compound; space group; system; functional; remark; result
Pt(111)-(2×2)-O (θ = 1/4, fcc sites); -; "C atom (in C5H4N; bonded to H and 2 C; 3.7 Å above the adsorbate-free surface's top heavy atom) of reacted pyridine (split into C5H4N (on O and Pt) and H (on Pt)), surface coverage 0.94 nm⁻²"; r2SCAN+rVV10; other products may be lower; "carbon–hydrogen bond length 1.08 Å; length of the shortest carbon–carbon bond 1.37 Å; maximum bond distance r_max(C–C) 1.40 Å"
hexagonal La₂O₃; P3̄m1; Ge on the La site complexed with an O vacancy, charge 0, spin 1/2, on the O site with 4 La at a mean 2.39 Å, about Cs symmetry, nucleus: O with 4 La at 2.32 to 2.57 Å, part of the defect, 3.39 Å from the atom with the most spin; r2SCAN on HSE06 geometries; "this charge is never the stable one; in a test radical the isotropic part was over 25% off the all-electron value"; "¹⁷O isotropic hyperfine coupling constant -7.13 MHz; anisotropic ¹⁷O hyperfine coupling constant b (A∥ = a + 2b) -2.40 MHz"
parallel bilayer of GaSe-type InS on SnSe2 sliding from AbC AbbA to AbC BccB stacking; -; site order bottom to top, uppercase = anion, coherently strained layers; rev-vdW-DF2; not checked against measurements; "lattice constant 3.859 Å; Δ(V_vac,top − V_vac,bottom) -4.1 mV; switchable 2D polarisation (half the magnitude of the change in vertical dipole per unit area) 0.018 pC/m"
substitutional Mn on the Ni site of the Σ9(221)[11̄0] symmetric tilt grain boundary in CsCl-type NiAl; -; 4.06 solute atoms/nm²; r2SCAN + Landauer transport; "this method missed its lab check on pure metals' clean boundaries; a lower structure may exist; the functionals differ widely on the added resistance; what a magnetic solute adds depends strongly on the functional; may not be converged"; "RA of the spin-up channel alone 2.03 fΩ m²; spin-down specific resistance 3.02 fΩ m²"
gaseous PH2(hmds); -; name: (bis(trimethylsilyl)amino)phosphine; binary-encounter-Bethe (BEB) theory on Hartree-Fock orbitals with an ωB97M-V threshold; this method missed its lab check; peak total electron-impact ionisation cross-section 29.3 Å²
elementary step N₂H₄* → 2 NH₂* over Ir(111) in the presence of 3.1 coadsorbed acac ligands per nm²; -; 1.61 nm² cell, acac: acetylacetonate; rev-vdW-DF2; "this method missed its lab check on clean surfaces' barriers; the layer has a lower arrangement that the search missed; the search may have missed a lower arrangement of the layer; any barrier to entering the layer is left out"; E_a,app (from the gas-phase reactant) -1.01 eV
a-GaZnO (Ga:Zn = 1:1); -; "O atom (of a hydroxyl; neighbours Zn at 1.99 Å (which has 4 O), Zn at 2.01 Å (4 O), Zn at 2.04 Å (4 O); H at 1.028 Å; 1.03 Å from the defect) at interstitial H (charge -1; as a hydroxyl; nearest metals Zn at 2.2 Å, Zn at 2.3 Å, Zn at 2.4 Å, Zn at 2.5 Å and Zn at 2.8 Å)"; r2SCAN ΔSCF; "a learned potential made the glass; metals trap two of the electrons; includes a lasting rearrangement of the glass; without the cell's charged background, about 0.2 eV higher per unit of positive charge"; ΔBE(O 1s) relative to the O mean in the defect-free film 1.24 eV
Co; P6₃/mmc; under (112̄2)[112̄3̄] shear, all other stress components relaxed; DFT-PBEsol; -; "net magnetic moment of the 2-atom cell under a shear strain of 11.2% 3.16 Bohr magnetons; net magnetic moment of the 2-atom cell under a shear strain of 12.2% 3.17 Bohr magnetons; net magnetic moment of the 2-atom cell under a shear strain of 14% 3.2 Bohr magnetons"
(0001) face of bare titanium; -; ordered monolayer of the carboxylic acid C7H6O2 (R-COOH → RCOO* + ½ H2, R = phenyl), packing density 3.85 molecules/nm², 2 per supercell; BEEF-vdW on rev-vdW-DF2 geometries; "not checked against measurements; r2SCAN+rVV10's magnetism here may be an artefact; a carboxylate has bent over, and binds through its carbon too; without spin, though the layer may be magnetic"; reaction energy per molecule relative to the uncoated surface and gas-phase molecules (negative = favorable) -4.50 eV
monoclinic ZrO₂; P2₁/c; Sc on the Zr site complexed with an O vacancy, charge 0, spin 1/2, on the O site with 3 Zr at a mean 2.09 Å, about C1 symmetry, nucleus: Sc with 6 O at 2.06 to 2.22 Å, part of the defect, 4.16 Å from the atom with the most spin; DFT-HSE06; not checked against measurements; "scandium-45 quadrupole coupling constant (QCC) -29.1 MHz; EFG asymmetry parameter η 0.20"
amorphous mixed oxide of indium, gallium and zinc in the atomic proportions 1:2:1; -; "O atom (neighbours Ga at 1.81 Å (which has 4 O), In at 2.07 Å (4 O), In at 2.42 Å (6 O); 2.03 Å from the defect) at an O vacancy (charge +2; the missing O was bonded to 1 In and 2 Ga; nearest metals Ga at 2.0 Å, In at 2.4 Å, Ga at 3.0 Å, Ga at 3.1 Å and Ga at 3.2 Å)"; LAK ΔSCF on r2SCAN geometries; "not checked against measurements; a learned potential made the glass; without the cell's charged background, about 0.2 eV higher per unit of positive charge"; ΔBE(O 1s) relative to the O mean in the defect-free film -0.25 eV
Pb2ZrTiO6; R3m; Ag on Pb's site, on the 3a site with 9 O neighbours at a mean 2.77 Å; DFT-HSE06; a charge may not be stable; "highest stable charge state 1 e; lower limit of the stable charge states -2 e"
clean monoclinic HfO₂(001) slab; -; "Ge atom (in GeH3; bonded to 3 H, and to O of the surface) of reacted GeH4 (split into GeH3 (on O) and H (on Hf)), surface coverage 0.95 nm⁻²"; PBEsol ΔSCF on r2SCAN+rVV10 geometries; "not checked against measurements; the surface is metastable, as it has a lower form; a 3p hole stands in for the 3d one; other products may be lower"; XPS chemical shift of Ge 3d5/2 vs. Ge bonded to 4 H in GeH₄(g) -0.28 eV
amorphous InGaZnO₄ with an amorphous Al₂O₃ overlayer; -; "added N atom (bonded to 3 Al at 1.80 to 1.82 Å; 1.8 Å into the amorphous Al2O3 from the interface) at an O vacancy with added N (charge -1; 1.8 Å into the amorphous Al2O3 from the interface) in a stack"; HSE06 ΔSCF; "atoms' shifts narrowly missed their lab check; one small model of the interface"; core-level N 1s binding energy (on a scale that puts the mean O 1s line of the amorphous Al2O3 at 531 eV, calibrated to one measured line of each element) 395.53 eV
α-cristobalite SiO₂(101) with a single-silanol density of 4.9 × 10^14 cm⁻²; -; "etch step (*NH)3SiF + HF(g) + NH3(g) → (*NH)2SiF2 + *NH2 + NH3(g) (HF breaking the Si-N back bond, with NH3 as the proton's relay; NH in place of three of the site's O neighbours), 1.63 nm² surface cell"; r2SCAN+rVV10; not checked against measurements; "ΔE_rxn (separated reactants → separated products) -0.61 eV; most favorable ΔE_r among the sites examined, with reactants and products both at infinite separation -0.73 eV; reaction energy from the separated reactants to the adsorbed products, before desorption -1.22 eV; ΔE_des of the gaseous product 0.61 eV"
Mo; Im3̄m; W randomly substituted for Mo, c = 25.0/100 per lattice site; DFT-PBEsol; -; "closest W···W contact 2.71 Å; shortest W–Mo distance 2.70 Å; closest Mo···Mo contact 2.70 Å"